Calculated properties

InY6As2Te3 (#12) was studied in r2SCAN+rVV10, where its band centre from the Fermi level (filled shells, As 4s) equals -11.30 eV, its electrons per atom (filled shells, As 4p) equals 4.0, its band centre from the Fermi level (filled shells, As 4p) equals -3.22 eV, its electrons per atom (filled shells, Te 5s) equals 1.6, its band centre from the Fermi level (filled shells, Te 5s) equals -12.43 eV and its electrons per atom (filled shells, Te 5p) equals 4.6. Within r2SCAN+rVV10, La4GeSbS2 (#10) is found to have a band centre from the Fermi level (filled shells, Ge 4p) of -1.21 eV, an electrons per atom (filled shells, Sb 5s) of 1.4, a band centre from the Fermi level (filled shells, Sb 5s) of -9.04 eV, an electrons per atom (filled shells, Sb 5p) of 3.6, a band centre from the Fermi level (filled shells, Sb 5p) of -2.19 eV and an electrons per atom (filled shells, S 3p) of 4.6.